1. bare Co(0001) surface, surface Co atom (bonded to H and 9 Co, and to Si of the adsorbate; 0.1 Å above the adsorbate-free surface's top heavy atom; one of 3 alike) beside reacted SiH3Cl (split into ClH2Si (on Co) and H (on Co)), θ = 1.19 nm⁻²: r2SCAN ΔSCF on r2SCAN+rVV10 geometries (remark: its lab check passed, but had no case like this; other products may be lower; about the mean of a spin-split line) core-level Co 2p3/2 binding-energy shift (relative to the substrate's own line) 0.05 eV, initial-state part of the Co 2p3/2 shift (relative to the substrate's own line) -0.12 eV, final-state (screening) part of the Co 2p3/2 shift (relative to the substrate's own line) 0.17 eV